Simulation summary

3C-SiC (#216), B–B defect pair (B_{C}–B_{C}), 3C polytype, charge +1, spin 1/2, about Cs symmetry, nucleus: C with 4 Si at 1.85 to 1.89 Å, 3.01 Å from the atom with the most spin
functional: HSE
remark: probably depends on the cell's size
isotropic ¹³C hyperfine coupling a: 5.29 MHz
axial ¹³C hyperfine coupling b (A∥ = a + 2b): 3.78 MHz
net spin on the atom (in its Voronoi cell): 0.036 electrons
net s spin on the atom (in its PAW sphere): 0.001 electrons
net p spin on the atom (in its PAW sphere): 0.023 electrons

indium gallium oxide (amorphous, 1 In per 1 Ga), Ga atom (neighbours O at 1.82, 1.83 and 1.84 Å; H at 1.64 Å; nearest metal In at 2.97 Å; 1.64 Å from the defect) at an O vacancy holding one H (charge -1; as H on metal; the missing O was bonded to 1 In and 3 Ga; nearest metals In at 1.5 Å, Ga at 1.7 Å, Ga at 2.1 Å, Ga at 2.7 Å and Ga at 3.0 Å)
functional: r2SCAN ΔSCF
remark: not checked against measurements; a learned potential made the glass; metals trap two of the electrons, and in HSE06 such forms are almost never as stable as charge +1; includes a lasting rearrangement of the glass; without the cell's charged background, about 0.2 eV higher per unit of positive charge
core-level Ga 2p binding-energy shift (relative to its element's mean in the defect-free film): -0.16 eV